DFT results

KLaTe<sub>2</sub> [#166]
functional: DFT-HSE06
formation energy per atom: -1.71 eV per atom

caesium aluminium sulfate (CsAl(SO<sub>4</sub>)<sub>2</sub>) [#147]
functional: G0W0@r2SCAN
lowest direct QP gap from one-shot GW starting from r2SCAN: 9.65 eV
difference between the direct and fundamental band gaps (G0W0 from r2SCAN): 0.13 eV

Li<sub>3</sub>BeBrF<sub>4</sub> [#160]
functional: DFT-r2SCAN
cell volume per atom: 13.9 Å³/atom

Mn<sub>6</sub>Fe<sub>3</sub>NiGa<sub>2</sub> [#119]
functional: DFT-r2SCAN
remark: the magnetic order is undecided
maximum atomic magnetic moment μ<sub>max</sub>: 3.62 μ_B
saturation magnetisation μ_0M_s: 0.41 T
modulus of the electron spin polarization P(E<sub>F</sub>): 56 %
energy of the lowest non-ferromagnetic order relative to the ferromagnetic state: -92 meV per magnetic atom

Mg<sub>2</sub>Ni<sub>3</sub>GaO<sub>8</sub> [#12]
functional: DFT-r2SCAN
crystal density: 5.00 g/cm3
atomization energy per atom: 4.87 eV per atom
DOS at the Fermi level: 0.04 per eV per atom

AgMoO2F4 [C2/m]
functional: r2SCAN+U
maximum atomic magnetic moment μ<sub>max</sub>: 0.61 μ_B
saturation magnetisation μ_0M_s: 0.10 T

molybdenum disulphide (MoS<sub>2</sub>) [#6]
functional: DFT-PBE
formation energy per atom: -0.77 eV per atom
experiment: MoS2 (molybdenite, C7, P63/mmc): formation enthalpy = -276.1 kJ/mol (298.15 K)

Cu<sub>2</sub>SiO<sub>4</sub> [#88]
functional: BEEF-vdW
formation energy per atom: -1.36 eV per atom